Compound, Space group, System, Theory, IP [eV]
Na4TlI5, Immm, "(1 0 0)-oriented surface, slab thickness = 9.1 Å", mTASK, 5.38